HSE06 hybrid DFT gives monoclinic PdNiLa₂O₆ [P2₁/c] a calculated energy gap of 2.83 eV.